According to r²SCAN, La2Sc4Bi2S (Cm, monoclinic) has a mean distance from the Bi site to its 8 nearest neighbours of 3.155 Å.